Simulation summary

| compound | symmetry | system | method | remark | smallest-magnitude principal value of the ⁶⁹Ga hyperfine tensor [MHz] | intermediate-magnitude principal value of the ⁶⁹Ga hyperfine tensor [MHz] | ⁶⁹Ga principal hyperfine coupling constant (largest in magnitude) [MHz] |
|---|---|---|---|---|---|---|---|
| gallium nitride (GaN) | - | Na substituting for Ga (Na_Ga), charge -1, spin 1/2, about Cs symmetry, nucleus: Ga with 4 N at 1.93 to 1.94 Å, 1.94 Å from the atom with the most spin, mean of 2 alike | DFT-HSE06 | the isotropic part lacks core polarization | -97.8 | -99.6 | -100 |
| beta-gallium oxide | - | Fe substituting for Ga (Fe_Ga), charge 0, spin 5/2, on the Ga site with 6 O at a mean 2.00 Å, about Cs symmetry, nucleus: Ga with 6 O at 1.94 to 2.07 Å, 3.05 Å from the atom with the most spin, mean of 2 alike | DFT-HSE06 | the isotropic part lacks core polarization | 2.69 | 2.98 | 4.97 |
| gallium arsenide (GaAs) | - | As-on-Ga antisite (As_Ga), charge +1, spin 1/2, about Td symmetry, nucleus: Ga with 4 As at 2.45 to 2.46 Å, 6.18 Å from the atom with the most spin, mean of 12 alike | DFT-HSE06 | the isotropic part lacks core polarization | -1.24 | -1.25 | -1.48 |
| IGZO (InGaZnO4) | P2/m | Si-vacancy pair (Si_Ga–v_In), Ga and Zn ordered in rows, charge -1, spin 1/2, on the In site with 6 O at a mean 2.19 Å, about C1 symmetry, nucleus: Ga with 5 O at 1.87 to 2.15 Å, 4.79 Å from the atom with the most spin | DFT-HSE06 | the isotropic part lacks core polarization | -3.19 | -3.85 | -3.90 |
| zinc-blende GaP | F-43m | vacancy of Ga, charge -1, spin 1, about C3v symmetry, nucleus: Ga with 4 P at 2.33 to 2.39 Å, 4.44 Å from the atom with the most spin, mean of 3 alike | DFT-HSE06 | rough, as it's sensitive to the k-mesh; the isotropic part lacks core polarization | 4.18 | 4.39 | 7.29 |